Simulation summary

Compound; Symmetry; System; Functional; Remark; Result
pristine Mo(110); -; ordered monolayer of the thiol C4H10S (R-SH → RS* + ½ H2, R = butyl); optB88-vdW on rev-vdW-DF2 geometries; this kind of calculation missed its lab check; packing density with the lowest energy per molecule among 3.58, 4.09 and 4.77 3.58 molecules/nm²
AlMe2Cl adsorbed on hydroxylated anatase TiO2(001), with 4.7 terminal OH per nm²; -; coverage 0.78 per nm², intact; r²SCAN+rVV10; "the real surface's reconstruction is left out; at best metastable, as a reacted form is lower in r2SCAN+rVV10"; "deformation energy of the surface 0.39 eV; ΔE_def of the adsorbate 0.43 eV; ΔE_int of the deformed adsorbate and slab -2.49 eV; nonlocal dispersion contribution to the adsorption energy -0.28 eV"
wurtzite CoO(0001) with 5.7 bridging OH per nm² (a model of native cobalt oxide); -; tricarbonyl(trimethylenemethane)ruthenium adsorbed, 1.40 nm² cell; rev-vdW-DF2//r²SCAN+rVV10; "not checked against measurements; this method nearly closes the oxide's gap"; non-dissociative adsorption energy (negative if bound) -0.44 eV
hydrogenated amorphous silicon nitride (SiN:H) with 20% H (modelled as Si44N62H26); -; reaction Si-H + CH3OH → Si-OCH3 + H2 of one molecule with one Si-H bond, at one 1.49 Å bond picked for a low product, with the attacked Si bonded to 1 H and 3 N, and the leaving H to 1 Si; r²SCAN on r²SCAN+rVV10 geometries; "the same calculation in r2SCAN+rVV10 missed its lab check on reaction energies; the glass is a bond-switching model"; final-state energy relative to the free reactant molecule and pristine glass (by-product in the gas phase, negative if exoergic) -1.24 eV
rutile TiO2 with 2 Bi for Ti and 1 O vacancy in 8 formula units; -; lowest arrangement found, stress-free, space group Cm; r²SCAN+rVV10; not checked against measurements; "average Ti bond length 1.912 Å; minimum first-shell bond length R_min of Ti 1.752 Å; CN_eff(Ti) 4.9; largest deviation of Ti from its ideal lattice site 0.45 Å; average Bi bond length 2.264 Å; minimum first-shell bond length R_min of Bi 2.172 Å"
individual copper adatom on a two-monolayer pseudomorphic titanium film on Ta(110); -; -; RPBE; "not checked against measurements; the added element's arrangement is assumed"; adatom migration barrier for hopping in the most favourable direction 0.192 eV
AlMe2Cl adsorbed on bare CoSi2(111), ending in a Si-Co-Si trilayer; -; coverage 0.91 per nm², reacted: split into AlCH3Cl (on Co and Si) and CH3 (on Si), 1 Al-C bond opened; vdW-DF2; "not checked against measurements; counts from the monomer, though the vapour can be largely dimers; other products may be lower"; reaction energy for chemisorption from the gas, with reaction at the surface (negative = exothermic) -1.22 eV
a-Si3N4 slab terminated by NH2 (4.3 nm⁻²) and NH (4.3 nm⁻²); -; reaction N-H* + AlHMe2 → N-AlMe2* + H2 (AlHMe2 = hydridodimethylaluminium), 1.16 nm² cell; HSE06-D3(BJ)//r²SCAN+rVV10; "not checked against measurements; its edge-sharing tetrahedra may be unusually reactive; one patch of a glass that a learned potential made; the slab has a lower form"; ΔE, separated reactants → separated products -2.11 eV
an isolated pair of neutral Ge and Ag atoms; -; lowest electronic state found; scalar-relativistic r²SCAN; -; "energy of the next electron configuration found above the lowest at 1.8 Å separation 0.42 eV; energy of the next electron configuration found above the lowest at 2 Å separation 0.56 eV; energy of the next electron configuration found above the lowest at 2.2 Å separation 0.64 eV"
the gas-phase reaction AlMe2(vinyl) → AlHMe2 + C2H2; -; -; ωB97M(2)//PBE0-D3(BJ); not checked against measurements; single-step barrier height in enthalpy at 298 K 195.0 kJ mol⁻¹
an O vacancy near the interface of HfO2/SiO2 on Si(001); -; 1.1 Å into the amorphous HfO2 from interface 2, the first interface of SiO2 with HfO2, at a site bonded to 3 Hf, Fermi level at the VBM of Si, against O2 molecules; r2SCAN meta-GGA; "one site in one model; not converged with the cell's size; a lower structure may be missing; not checked against measurements"; formation energy of the defect with charge q = +2 5.54 eV
pristine (100) surface of TiN; -; "reaction [C5H4N]* + Ru(EtCp)(dmpd) → dmpd* + [C5H4N]Ru(EtCp)* (Ru(EtCp)(dmpd) = (2,4-dimethylpentadienyl)(ethylcyclopentadienyl)ruthenium) at a full inhibitor layer of pyridine (bound by pyridine → C5H4N* + ½ H2; 4.5 per nm²), less one molecule per cell,, 1.78 nm² cell"; rev-vdW-DF2//r²SCAN+rVV10; "not checked against measurements; a structure isn't fully relaxed; from a constrained structure, not a true saddle"; TS energy relative to separated reactants 6.32 eV
calcium–silver neutral-atom pair in isolation; -; lowest electronic state found, head-on collision, by centre-of-mass energy; scalar-relativistic CCSD(T); not checked against measurements; "r_min at 1 eV 2.073 Å; r_min at 3 eV 1.894 Å; r_min at 10 eV 1.619 Å; r_min at 30 eV 1.349 Å; r_min at 100 eV 1.056 Å; r_min at 300 eV 0.816 Å"
gas-phase reaction [ZnMe(OMe)]2 → 2 ZnMe(OMe); -; -; a collision-limit estimate on r²SCAN-D4//PBE0-D3(BJ); not checked against measurements; "log10 of the upper limit to the high-pressure-limit rate constant (s⁻¹) at 200 °C 1.2; log10 of the upper limit to the high-pressure-limit rate constant (s⁻¹) at 300 °C 4.1; log10 of the upper limit to the high-pressure-limit rate constant (s⁻¹) at 400 °C 6.2"
non-crystalline SiO2 bearing 4.1 surface OH groups per nm²; -; reaction O-H* + SiHCl3 → O-SiCl3* + H2 (first ligand exchange), 1.45 nm² cell; HSE06-D3(BJ)//r²SCAN+rVV10; one patch of a glass that a learned potential made; "calculated band gap of the thin slab before the reaction step (surface states included) 7.32 eV; highest occupied level of the slab relative to the vacuum level before the reaction -9.09 eV; E_LUMO of the slab vs. vacuum (before the step) -1.78 eV; calculated band gap E_g of the thin slab with surface states at the transition-state geometry 5.94 eV; calculated gap between the highest occupied and lowest unoccupied levels of the reacted thin slab (surface states included, any gaseous product removed) 7.33 eV; post-reaction HOMO level of the slab relative to E_vac (any gaseous by-product removed) -9.08 eV"
gaseous MoCl4(NEt2); -; name: tetrachloro(diethylamido)molybdenum; ωB97X-D3(BJ); -; zero-point energy correction 3.981 eV
gaseous GeF3I; -; name: trifluoroiodogermane; ωB97X-D3(BJ); -; "centre-to-ligand Ge–F distance 1.708 Å; d(Ge–I) 2.422 Å; F–Ge–F interatomic angle 107 °; F–Ge–I interatomic angle 112 °"
fluorinated β-Ga2O3(010) with 11.6 F/nm²; -; reaction Ga(acnac)* + F* + Hacnac(g) → Ga(acnac)2* + HF(g) (acnac = 4-iminopent-2-en-2-olate) at a top Ga atom (originally bonded to 3 F and 2 O), 1.37 nm² cell; ωB97M-V//r²SCAN+rVV10; "not checked against measurements; a state may be metastable; the surface is metastable, as it has a lower form"; ligand uptake energy (negative = exothermic) -0.48 eV
(111) CaF2; -; reaction Ca* + 2 F* + 2 HCl(g) → Ca vacancy + CaCl2(g) + 2 HF(g) at a top Ca atom (originally bonded to 7 F), 1.52 nm² cell; r²SCAN+rVV10; this method missed its lab check on which materials etch; energy of the overall reaction per atom removed 6.10 eV
Al(CH3CH(CH2)CH3)Cp adsorbed on Al-terminated Al3Ta(110); -; -; RPBE//rev-vdW-DF2; the same calculation in rev-vdW-DF2 missed its lab check; formation energy referenced to solid Al and gas-phase CH4 and H2 9.74 eV
Ca-substituted perovskite SrTiO3 (6 Ca on Sr sites per 8 formula units); -; one quasi-random cell, stress-free, space group P42mc, pseudocubic axes a ≤ b ≤ c, single domain at 0 K and fixed strain; DFT (PBEsol); "the same calculation in r2SCAN+rVV10 missed its lab check; the perovskite cell's tilts and polarity may come from its cation order; the cell is polar, so this may be a frozen ferroelectric's response; omits the quantum motion that keeps real SrTiO3 non-polar"; "average static dielectric constant 137; static dielectric constant along a 184; static dielectric constant along b 184; ε_c(0) 42.2"
elemental ruthenium; P63/mmc, #194; substitutional Y solute on the Ru site at the (0001) deformation fault (I2); PBEsol on r²SCAN geometries; "not checked against measurements; the reference site may not be converged"; segregation energy at the site closest to the fault plane (negative = bound) -0.945 eV
Mo5Si3; I4/mcm; randomly placed Si vacancies, 6.2 per 100 lattice sites, or 17% of the Si sites, atoms at rest, averaged over directions; r²SCAN + Kubo-Greenwood on PBEsol geometries; "not checked against measurements; may be somewhat high, as the method gives the perfect crystal a resistivity too"; "electrical resistivity in the T → 0 limit 93.5 uOhm cm; concentration-normalised residual resistivity of the defects 15 μΩ cm per % of sites"
bare, unpassivated (10-10) AlN; -; O atom (bonded to H and C, and to Al of the surface) of intact adsorbed acetylacetone (enol), coverage 1.08 per nm²; r²SCAN ΔSCF on r²SCAN+rVV10 geometries; "its lab check passed, but had no case like this; at best metastable, as a reacted form is lower"; BE(O 1s) relative to E_vac of the surface prior to adsorption (single-line experimental calibration) 538.89 eV